* tetragonal LiYS2 (space group I-42d): PET-OMat-S (machine-learned potential) shear modulus (Hill average) 7.12 GPa, Young's modulus (Hill average) 19.88 GPa, elastic constant C11 33.16 GPa, elastic constant C12 30.28 GPa, elastic constant C13 28.82 GPa, elastic constant C33 49.57 GPa
* 2H-SiC, initially wurtzite: r2SCAN meta-GGA shear modulus (Hill average) 202.4 GPa, Young's modulus (Hill average) 468.5 GPa, elastic constant C11 535.5 GPa, elastic constant C12 105.9 GPa, elastic constant C13 47.42 GPa; vs measured: SiC (alpha, P63mc): shear modulus 178 GPa (ceramic, 298 K, sintered, >98 wt% SiC, bulk density 3.14-3.18 g/cm3); SiC (α, P63mc): Young's modulus 410 GPa (ceramic)
* monoclinic MgGa2Te2Se2 (space group C2): GGA-PBEsol shear modulus (Hill average) 17.21 GPa, Young's modulus (Hill average) 43.96 GPa, highest zone-centre vibration of the computed cell 266.2 cm⁻¹, energy of mixing from MgGa2Te4 and MgGa2Se4 in the I-4 structure 9.485 meV/atom, Poisson's ratio (Hill average) 0.277, longitudinal speed of sound in a polycrystal 3.392 km/s
* tetragonal SnSi2Ge3 (space group I-4m2): PET-OMat-S (machine-learned potential) shear modulus (Hill average) 38.99 GPa, Young's modulus (Hill average) 96.06 GPa, elastic constant C11 117.2 GPa, elastic constant C12 21.29 GPa, elastic constant C13 41.01 GPa, elastic constant C33 96.53 GPa
* orthorhombic Nb3Ta2Mo (space group Amm2): PET-OMat-S (machine-learned potential) shear modulus (Hill average) 23.98 GPa, Young's modulus (Hill average) 69.01 GPa, Poisson's ratio (Hill average) 0.439, longitudinal speed of sound in a polycrystal 4.379 km/s, transverse speed of sound in a polycrystal 1.446 km/s, elastic Debye temperature 187.7 K
* rhombohedral Ti2Hf5C7 (space group R3m): PET-OMat-S+D3(BJ) (machine-learned potential) shear modulus (Hill average) 36.34 GPa, Young's modulus (Hill average) 101.0 GPa, elastic constant C11 219.5 GPa, elastic constant C12 170.6 GPa, elastic constant C13 130.6 GPa, elastic constant C33 146.3 GPa
* Rb6OPo2 (space group P-3m1): GGA-PBEsol shear modulus (Hill average) 8.56 GPa, Young's modulus (Hill average) 21.45 GPa, elastic constant C11 28.04 GPa, elastic constant C12 7.38 GPa, elastic constant C13 8.91 GPa
* orthorhombic Cu3NbS2Te2 (space group Cmm2): GGA-PBEsol shear modulus (Hill average) 26.34 GPa, Young's modulus (Hill average) 65.40 GPa, Poisson's ratio (Hill average) 0.241, longitudinal speed of sound in a polycrystal 3.729 km/s, transverse speed of sound in a polycrystal 2.177 km/s
* Ga3Al3Sb4As2 (space group P3m1): GGA-PBEsol shear modulus (Hill average) 33.03 GPa, Young's modulus (Hill average) 83.23 GPa, elastic constant C11 107.5 GPa, elastic constant C12 35.93 GPa, elastic constant C13 29.35 GPa
* Sn9Si (space group R3m): PET-OMat-S (machine-learned potential) shear modulus (Hill average) 20.54 GPa, Young's modulus (Hill average) 51.98 GPa, elastic constant C11 68.01 GPa, elastic constant C12 24.30 GPa, elastic constant C13 18.29 GPa, elastic constant C33 74.98 GPa
* orthorhombic Zn5S3SeTe (space group Imm2): GGA-PBEsol shear modulus (Hill average) 30.37 GPa, Young's modulus (Hill average) 79.41 GPa, Poisson's ratio (Hill average) 0.307, longitudinal speed of sound in a polycrystal 4.729 km/s, transverse speed of sound in a polycrystal 2.495 km/s
* orthorhombic KNa2SbS2Se2 (space group Fmm2): PET-OMAD-S+D3(BJ) (machine-learned potential) shear modulus (Hill average) 15.28 GPa, Young's modulus (Hill average) 38.00 GPa, highest zone-centre vibration of the computed cell 371.6 cm⁻¹, Poisson's ratio (Hill average) 0.243, longitudinal speed of sound in a polycrystal 3.485 km/s, transverse speed of sound in a polycrystal 2.030 km/s
* tetragonal Sr2CaRuSe6 (space group I4/m): SevenNet-0 (machine-learned potential) shear modulus (Hill average) 13.57 GPa, Young's modulus (Hill average) 37.34 GPa, elastic constant C11 69.91 GPa, elastic constant C12 50.98 GPa, elastic constant C13 30.46 GPa, elastic constant C33 86.86 GPa
* tetragonal Pb2Ag2SeTeF2 (space group P4mm): PET-MAD-S 1.6 (machine-learned potential) shear modulus (Hill average) 14.49 GPa, Young's modulus (Hill average) 39.95 GPa, elastic constant C11 89.07 GPa, elastic constant C12 42.24 GPa, elastic constant C13 44.41 GPa, elastic constant C33 62.68 GPa
* orthorhombic Hg3CdSeTe3 (space group Pmm2): Stillinger-Weber (force field) shear modulus (Hill average) 16.40 GPa, Young's modulus (Hill average) 43.79 GPa, Poisson's ratio (Hill average) 0.335, longitudinal speed of sound in a polycrystal 2.957 km/s, transverse speed of sound in a polycrystal 1.473 km/s, elastic Debye temperature 154.5 K
* cubic LaYAgZn (space group F-43m): PET-MAD-S 1.6 (machine-learned potential) shear modulus (Hill average) 20.43 GPa, Young's modulus (Hill average) 54.44 GPa, elastic constant C11 72.95 GPa, elastic constant C12 44.65 GPa, elastic constant C44 26.14 GPa, Poisson's ratio (Hill average) 0.332
* TiRhCuSn (space group F-43m): HSE06 hybrid DFT (remark: doubtful: the cell is unstable against strain in DFT) shear modulus (Hill average) 26.36 GPa, Young's modulus (Hill average) 75.22 GPa, elastic constant C11 174.7 GPa, elastic constant C12 169.5 GPa, elastic constant C44 75.86 GPa, Poisson's ratio (Hill average) 0.427
* tetragonal In5As2Sb3 (space group I-4m2): GGA-PBEsol shear modulus (Hill average) 22.18 GPa, Young's modulus (Hill average) 57.52 GPa, elastic constant C11 81.53 GPa, elastic constant C12 23.49 GPa, elastic constant C13 37.29 GPa, elastic constant C33 65.24 GPa
* orthorhombic TiV2RuN2 (space group Imm2): SevenNet-0 (machine-learned potential) shear modulus (Hill average) 60.37 GPa, Young's modulus (Hill average) 163.0 GPa, Poisson's ratio (Hill average) 0.350, longitudinal speed of sound in a polycrystal 6.074 km/s, transverse speed of sound in a polycrystal 2.916 km/s, elastic Debye temperature 440.7 K
* rhombohedral Ga5PAsSb3 (space group R3m): GGA-PBEsol shear modulus (Hill average) 33.03 GPa, Young's modulus (Hill average) 83.38 GPa, elastic constant C11 104.9 GPa, elastic constant C12 39.21 GPa, elastic constant C13 29.24 GPa, elastic constant C33 120.7 GPa
* rhombohedral In3Al2P3N2 (space group R3m): PET-OMat-S+D3(BJ) (machine-learned potential) shear modulus (Hill average) 27.96 GPa, Young's modulus (Hill average) 75.61 GPa, elastic constant C11 112.5 GPa, elastic constant C12 65.99 GPa, elastic constant C13 58.84 GPa, elastic constant C33 188.4 GPa
* cubic CaZn3O4 (space group P-43m): PET-OMAD-S (machine-learned potential) shear modulus (Hill average) 28.12 GPa, Young's modulus (Hill average) 78.35 GPa, elastic constant C11 145.9 GPa, elastic constant C12 110.6 GPa, elastic constant C44 38.40 GPa, Poisson's ratio (Hill average) 0.393
* monoclinic GaAl2BSb4 (space group Pm): PET-OMAD-S (machine-learned potential) shear modulus (Hill average) 31.53 GPa, Young's modulus (Hill average) 80.03 GPa, Poisson's ratio (Hill average) 0.269, Vickers hardness (empirical estimate) 4.761 GPa, longitudinal speed of sound in a polycrystal 4.463 km/s, transverse speed of sound in a polycrystal 2.508 km/s
* orthorhombic Ga2In4N3As3 (space group Pmm2): PET-OMAD-S (machine-learned potential) shear modulus (Hill average) 34.47 GPa, Young's modulus (Hill average) 91.51 GPa, Poisson's ratio (Hill average) 0.328, Vickers hardness (empirical estimate) 5.204 GPa, longitudinal speed of sound in a polycrystal 4.683 km/s, transverse speed of sound in a polycrystal 2.371 km/s